Computed values

1. amorphous-phase InGaZnO$_{4}$, O atom (neighbours Ga at 1.90 Å (which has 5 O), In at 2.09 Å (6 O), In at 2.10 Å (5 O); 2.55 Å from the defect) at an O vacancy (charge +2; the missing O was bonded to 2 In and 1 Zn; nearest metals Zn at 2.1 Å, In at 2.2 Å, In at 2.4 Å, Ga at 3.1 Å and Ga at 3.4 Å): LAK on r²SCAN geometries (remark: such values missed their lab check; a learned potential made the glass) nuclear quadrupole coupling constant C_Q of ¹⁷O 3.90 MHz, quadrupole asymmetry parameter η 0.86